Simulation summary

Si_2O≡Si dangling bond near the interface in Si(001)/SiO2/HfO2, 0.6 Å into the Si from interface 1, the upper (001) face of Si against SiO2, total charge 0, reaction: Si-F + H2O → Si-OH + HF
functional: HISS
remark: one path at one site in one model; not checked against measurements
activation energy of the forward reaction: 1.37 eV
activation energy of the reverse reaction: 3.00 eV
energy change of the reaction (products minus reactants): -1.63 eV

C3≡Si• dangling bond near the SiO2/4H-SiC(1-100) interface, 0.3 Å into the 4H-SiC from interface 2, total charge 0, reaction: Si• + H2 → Si-H + H
functional: hybrid DFT (HSE06)
remark: one path at one site in one model; this method missed its lab check
activation energy of the forward reaction: 0.74 eV

regular indium-oxygen bond near the interface of amorphous SiO2 on amorphous InGaZnO4, 1.8 Å into the amorphous InGaZnO4 from interface 1, total charge 0, reaction: among the atoms of In-O + HF, a step that breaks In-O, In-O, Zn-O, Zn-F, Zn-O and O-H and forms In-O, In-F, Zn-O, Zn-O and O-H
functional: hybrid DFT (HSE06)
remark: one path at one site in one model; a more direct path may be much lower; may include a change elsewhere in the stack; not checked against measurements
activation energy of the forward reaction: 1.04 eV
activation energy of the reverse reaction: 1.18 eV

vacant O site near the boundary between non-crystalline Al2O3 and non-crystalline InGaZnO4, 1.6 Å into the amorphous InGaZnO4 from interface 2, total charge +1, reaction: H in the O vacancy → the vacancy + H on a nearby anion
functional: HISS
remark: one path at one site in one model; not checked against measurements
activation energy of the forward reaction: 1.80 eV

an O vacancy near the interface of Si4O5N2 on Si(001), 4.7 Å into the amorphous Si4O5N2 from interface 1, total charge 0, reaction: among the atoms of Si-Si + a free H atom, a step that forms Si-H
functional: DFT (r2SCAN)
remark: one path at one site in one model; a more direct path may be much lower; the start was held apart, and is no minimum; a doubtful saddle; no saddle lies above both ends; more than one step, with one saddle converged; not checked against measurements
activation energy of the forward reaction: 0.00 eV

SiO2 on Si0.75Ge0.25(001) pseudomorphic to Si, Si dangling bond (backed by two Si and one Ge, a centre of the Pb family) near the interface, 0.9 Å into the Si0.75Ge0.25 from interface 1, total charge +1, reaction: Si-H + H on an anion → bare Si + H2
functional: HISS
remark: one path at one site in one model; an end point may not be fully relaxed; the reactants have a lower arrangement; the same calculation in HSE06 missed its lab check
activation energy of the forward reaction: 0.75 eV
energy change of the reaction (products minus reactants): 0.64 eV

vacant O site near the boundary between non-crystalline HfO2 and non-crystalline Al2O3, 5.0 Å into the amorphous Al2O3 from interface 1, total charge +2, reaction: H in the O vacancy + H on a nearby anion → the vacancy + H2
functional: hybrid DFT (HSE06)
remark: one path at one site in one model; not checked against measurements
activation energy of the forward reaction: 1.26 eV
activation energy of the reverse reaction: 0.31 eV
energy change of the reaction (products minus reactants): 0.95 eV

O vacancy near the interface of SiO2 on the polar faces of Al0.25Ga0.75N, 1.0 Å into the amorphous SiO2 from interface 1, the metal face, (0001), of Al0.25Ga0.75N against SiO2, total charge 0, reaction: the O vacancy + H2 → 2 H on its cations
functional: RPBE
remark: one path at one site in one model; the reactants have a lower arrangement; not checked against measurements
activation energy of the forward reaction: 0.42 eV
energy change of the reaction (products minus reactants): -0.82 eV

a Si dangling bond (backed by one Ge, one O and one Si) near the interface of HfO2/SiO2 on Si0.75Ge0.25(001) strained to Si, 0.6 Å into the Si0.75Ge0.25 from interface 1, the upper (001) face of Si0.75Ge0.25 against SiO2, total charge 0, reaction: Si-H + H2O → Si-OH + H2
functional: hybrid DFT (HSE06)
remark: one path at one site in one model; the molecule starts bonded to another atom; not checked against measurements
activation energy of the forward reaction: 3.39 eV

C3≡Si• dangling bond near the Al2O3/4H-SiC(0001) interface, 0.8 Å into the 4H-SiC from interface 1, the Si face, (0001), of 4H-SiC against Al2O3, total charge 0, reaction: Si-H → bare Si + H in a nearby bond
functional: HISS
remark: one path at one site in one model; the bonds that change differ from those named; the same calculation in HSE06 missed its lab check
activation energy of the forward reaction: 4.44 eV
activation energy of the reverse reaction: 0.40 eV
energy change of the reaction (products minus reactants): 4.03 eV

an O vacancy near the interface of amorphous HfO2 on amorphous InGa3Zn2O8, 5.8 Å into the amorphous HfO2 from interface 1, total charge +1, reaction: H in the O vacancy → the vacancy + H on a nearby anion
functional: hybrid DFT (HSE06)
remark: one path at one site in one model; may include a change elsewhere in the stack; not checked against measurements
activation energy of the forward reaction: 2.62 eV

near-interface trivalent silicon (two Si back bonds, one O back bond), SiO2 on Si(001), 1.2 Å into the Si from interface 1, total charge 0, reaction: Si-H + H2O → Si-OH + H2
functional: DFT (r2SCAN)
remark: one path at one site in one model; not checked against measurements
activation energy of the forward reaction: 1.31 eV